Simulation summary

## Pt3Sn(111) on SrSnO3(001) (orthorhombic perovskite structure)
r²SCAN+rVV10 with HSE06 band edges results
electron injection barrier: 0.94 eV

## Ru_Ti at the C49-TiSi₂(010)/Si₀.₅Ge₀.₅(001) interface, sheet concentration of 1.62×10¹⁴ atoms/cm²
r2SCAN results
remark: an idealized interface; this method failed its lab check
electron barrier height: 0.37 eV
SBH for holes: 0.22 eV